First-principles data

Crystal & Symmetry & Theory & Result \\
\hline
CsMnFeF$_{6}$ & Imma & r2SCAN+U & largest atomic moment 4.18 μB; magnetisation 0.00 T; lead of parallel spins over the best other order -75.2 meV per magnetic atom \\
Cs$_{2}$FeO(PO$_{4}$) & P2$_{1}$/m & r2SCAN+U & largest atomic moment 3.71 μB; magnetisation 0.00 T; lead of parallel spins over the best other order -214 meV per magnetic atom \\
Mg4Sb2S & R3m & r²SCAN & net moment 0.00 μB per atom \\
Re$_{4}$PdAl$_{3}$ & P4/mmm & PBE & energy of formation -0.39 eV per atom \\
SrGeN$_{2}$ & I$\bar{4}$2d & r²SCAN & computed least direct gap 3.23 eV \\
Ba$_{2}$GdTaO$_{6}$ & Fm$\bar{3}$m & r²SCAN & net moment 0.70 μB per atom \\
AlOBr & Pca2$_{1}$ & HSE06+D3 & computed band gap 4.46 eV \\
LiInW2O8 & P2 & r2SCANh & computed band gap 4.45 eV \\
CsCoF4 & P4/mbm & r2SCAN+U & energy of formation -2.54 eV per atom \\
Na$_{2}$BaVSe$_{4}$ & P$\bar{4}$2$_{1}$c & r²SCAN & volume 26.6 Å³ per atom \\
MnGeTe$_{2}$ & R$\bar{3}$m & r2SCAN+rVV10 & volume 25.3 Å³ per atom \\
LiNdSeS & R3m & r²SCAN & energy of formation -1.98 eV per atom \\